Computed values

Calculations on Ag on Si's site in 4H-SiC (P63mc) (4H polytype, hexagonal (h) Si site, charge -1, 2 unpaired electrons) with DFT-r2SCAN (remark: rough, as its electronic state depends on the k-points) yield a distance from Ag to C (the nearest C) of 2.13 Å, a distance from Ag to C (the 2nd to 3rd nearest C) of 2.14 Å and a distance from Ag to C (the 4th nearest C) of 2.15 Å.